Within r2SCAN, Ag$_{2}$CeLaO$_{2}$Se$_{2}$ [P4mm, No. 99] is found to have a hole mass (in the ab plane) of 46 m_e.

Within r2SCAN, La$_{3}$Ni$_{8}$In intermetallic [R3m, No. 160] is found to have a bulk modulus of 117 GPa.

C$_{12}$H$_{8}$O$_{10}$P$_{2}$W$_{2}$ [P-1, No. 2] was studied in r²SCAN+rVV10, where its elastic constant (C24) equals 0.5 GPa, its elastic constant (C25) equals -1.0 GPa, its elastic constant (C26) equals -3.8 GPa, its elastic constant (C34) equals 1.5 GPa, its elastic constant (C35) equals -2.6 GPa and its elastic constant (C36) equals -1.5 GPa.

the silver manganese telluride Ag$_{2}$MnTe$_{3}$ [C2/c, No. 15] was studied in r²SCAN+rVV10, where its magnetisation equals 0.27 T and its spin polarisation at Fermi level equals 66 %.

Within r²SCAN+rVV10, Rb2U3Se8 [C2/m] is found to have an electrons per atom (filled shells, Rb 4p) of 6.0, a band centre from the valence band top (filled shells, Rb 4p) of -10.80 eV, an electrons per atom (filled shells, U 6d) of 2.5, an electrons per atom (filled shells, U 5f) of 2.8, a band centre from the valence band top (filled shells, U 5f) of -1.16 eV and an electrons per atom (filled shells, Se 4p) of 4.4.

ErMn$_{2}$ intermetallic [P6$_{3}$/mmc, No. 194] was studied in r2SCAN, where its largest spin moment within a sphere without 4f moments equals 3.83 μB and its best other order less best altermagnet equals -57 meV per magnetic atom.

the lithium manganese iridium oxide Li$_{2}$MnIrO$_{6}$ [C2, No. 5] was studied in r²SCAN+U, where its volume equals 10.5 Å³ per atom.

La$_{2}$Ni$_{3}$Al$_{9}$ intermetallic [C2/c, No. 15] was studied in r2SCAN, where its electrons per atom (filled shells, La 5d) equals 2.8, its band centre from the Fermi level (filled shells, La 5d) equals -2.87 eV, its electrons per atom (filled shells, La 4f) equals 0.2, its band centre from the Fermi level (filled shells, La 4f) equals -2.27 eV, its electrons per atom (filled shells, Ni 3d) equals 8.9 and its band centre from the Fermi level (filled shells, Ni 3d) equals -2.65 eV.

Within r²SCAN+rVV10, RaPoO3 [P21/m] is found to have an energy above hull of 64 meV/atom, a cohesive energy of 4.46 eV/atom, a density of 8.04 g/cm³ and a formation energy with spin-orbit coupling of -1.815 eV/atom.

the rubidium silver chromium oxide RbAgCrO$_{4}$ [P31c, No. 159] was studied in r2SCAN, where its distance to the next valence band equals 0.00 eV.

Ti4RhN2 [Cmcm] was studied in r2SCAN, where its width of hyperbolic range equals 0.00 eV and its mean interband ε2 from 800 to 2500 nm equals 41.

Within r2SCAN, the titanium iron phosphide Ti$_{6}$FeP$_{2}$ [P-62m, No. 189] is found to have an electrons per atom (filled shells, Ti 3d) of 3.0, a band centre from the Fermi level (filled shells, Ti 3d) of -1.65 eV, an electrons per atom (filled shells, Fe 3d) of 6.9, a band centre from the Fermi level (filled shells, Fe 3d) of -2.00 eV, an electrons per atom (filled shells, P 3p) of 3.9 and a band centre from the Fermi level (filled shells, P 3p) of -4.18 eV.

Zr$_{4}$Ru$_{5}$Sn intermetallic [P4/mmm, No. 123] was studied in r2SCAN, where its permittivity at 633 nm (ε1) equals 8.3 and its permittivity at 633 nm (ε2) equals 21.

AgMgIn2Te4 [Fmm2] was studied in r²SCAN+rVV10, where its states at the Fermi level per eV per atom of its element (Ag 4d) equals 0.017, its states at the Fermi level per eV per atom of its element (In 5s) equals 0.22, its states at the Fermi level per eV per atom of its element (In 5p) equals 0.14, its states at the Fermi level per eV per atom of its element (Te 5s) equals 0.021 and its states at the Fermi level per eV per atom of its element (Te 5p) equals 0.14.

Y$_{3}$Au$_{2}$Ga$_{7}$ intermetallic [Cmmm, No. 65] was studied in r2SCAN, where its volume equals 19.8 Å³ per atom.

Within r2SCAN, the zirconium titanium nitride ZrTi$_{4}$N$_{6}$ [Cmcm, No. 63] is found to have an absorption of a small sphere in water (400 to 700 nm) of 7.9 μm²/μm³ and an absorption of a small sphere in water (700 to 1350 nm) of 14 μm²/μm³.

ordered Sr$_{0.5}$Ca$_{0.5}$O$_{2}$ [C2/m, No. 12] was studied in r²SCAN shifted to the HSE06 gap, where its refractive index at 589 nm (at 36° from c) equals 1.68, its refractive index at 589 nm (along b) equals 1.69 and its refractive index at 589 nm (at 34° from a) equals 1.87.

Within r2SCAN, Tm$_{2}$CuS$_{2}$O$_{14}$Te$_{2}$ [P-1, No. 2] is found to have an elastic constant (C11) of 139 GPa, an elastic constant (C12) of 26.6 GPa, an elastic constant (C13) of 42.4 GPa, an elastic constant (C22) of 115 GPa, an elastic constant (C23) of 43.0 GPa and an elastic constant (C33) of 93.4 GPa.

Within r²SCAN+rVV10, the barium copper silver nitride Ba$_{2}$CuAgN [P2$_{1}$/m, No. 11] is found to have an interband ε2 (0.5 eV) of 17, an interband ε2 (0.75 eV) of 10, an interband ε2 (1 eV) of 7.4, an interband ε2 (1.25 eV) of 8.1, an interband ε2 (1.5 eV) of 7.1 and an interband ε2 (2 eV) of 12.

Within r²SCAN+rVV10, the sodium yttrium indium bromide NaYIn$_{2}$Br$_{6}$ [R3, No. 146] is found to have a mean Bader basin volume (Na) of 9.3 Å³, a mean Bader basin volume (Y) of 14.6 Å³, a mean Bader basin volume (In) of 33.9 Å³ and a mean Bader basin volume (Br) of 40.0 Å³.

the barium silver tantalum selenide BaAgTaSe$_{4}$ [P2$_{1}$/m, No. 11] was studied in r²SCAN + spin-orbit coupling, where its valence spin splitting equals 0.00 meV, its valence spin splitting coefficient α equals 0.00 eV Å, its conduction spin splitting equals 0.00 meV and its conduction spin splitting coefficient α equals 0.00 eV Å.

Within r2SCAN, BaCaMgZn intermetallic [F-43m, No. 216] is found to have a permittivity at 633 nm (ε1) of -6.7 and a permittivity at 633 nm (ε2) of 13.

Within r²SCAN+U, SrMnAsO6 [P312] is found to have a log moment slope with log volume of 0.70 and a hydrostatic bulk modulus of 108 GPa.

Within r2SCAN, the rubidium ytterbium niobium oxide Rb$_{2}$YbNb$_{2}$O$_{7}$ [I4/mmm, No. 139] is found to have a quadrupole coupling size (Nb) of 77.9 MHz and a highest NQR line (Nb) of 13.0 MHz.